According to PBE, Ta2YLaO8 [C2] has a lattice constant a of 7.154 Å, a b-axis length of 11.31 Å, a lattice parameter c of 5.146 Å, a ρ of 7.463 g/cc, an average distance from each atom to its closest neighbor of 1.987 Å and an angle between the a and c axes of the conventional cell of 129.9 °. According to revPBE, HfCo2Si2 [I4/mmm] has an electronic DOS in a window of about ±0.2 eV centered on the Fermi energy of 0.539 states/eV per atom. At the PBE+D3(BJ) level, ordered Ge0.5Si2.5N4 [Pm] (under uniaxial strain of +2% in the [100] direction, other dimensions fixed) shows a theoretical minimum vertical band gap of 3.888 eV. At the PBE0@PBE level, ordered Hf0.5Zr0.5Se2 [P-3m1] (shear strain of +2.4% between the [1-100] and [11-20] directions) shows a theoretical band gap E_g of 1.50 eV. According to revTPSS, NbHfO4 [P-4m2] (P = 1.5 GPa) has a theoretical band gap E_g of 0.00 eV. According to PET-OMat-S (machine-learned potential), a freestanding sheet of ordered InSe0.5S0.5 (ε_biax = -1.2% in plane) has a strain energy of 2.151 meV atom⁻¹ and an average in-plane stress (tensile positive) of -0.839 N/m. At the MACE-MPA-0 (machine-learned potential) level, YAl2GaN4 [I4/mmm] shows a frequency of the lowest Γ-point optical mode (negative values denote imaginary frequencies) of -281.7 cm-1. At the PET-OMat-S (machine-learned potential) level, AlB2-type zirconium boride [P6/mmm] (remark: without LO-TO splitting) shows a highest optical phonon frequency at Γ of 748 cm-1. At the PBE level, In2PN [P3m1] shows a frequency of the lowest Γ-point optical mode (negative values denote imaginary frequencies) of 61.20 cm-1. At the WC level, CdKSb [P4/nmm] (remark: without LO-TO splitting) shows a highest optical phonon frequency at Γ of 144 cm-1. According to LDA+U, Fe3N4 [Fd-3m] has an electronic DOS in a window of about ±0.4 eV centered on the Fermi energy of 0.329 states/eV per atom, a spin polarization near the Fermi level of -51.97 % and a largest local magnetic moment (spin contribution) of 3.192 μB. At the PBE level, GeSi3O8 [Pmmm] (remark: doubtful: it includes the strain energy of another functional's geometry) shows a ΔE relative to the Immm configuration of 10.31 meV atom⁻¹. At the PBE+D3(BJ) level, Al2SSe2 [P3m1] (P = 3 GPa) shows a volume per atom of 19.0 Å³ per atom. At the PBE level, ordered Cd0.125Zn0.875S [P3m1] shows a theoretical band gap E_g of 1.57 eV. At the PBE level, ordered BaZr0.5Ti0.5O3 [P4/mmm] shows a lattice constant a of 5.830 Å, a lattice parameter c of 4.160 Å, a ρ of 5.986 g/cc, an average distance from each atom to its closest neighbor of 2.206 Å and a shortest Ti nearest-neighbor distance of 1.998 Å. At the rev-vdW-DF2 level, WNbS3Se [P3m1] shows a volume per atom of 19.2 Å³ per atom.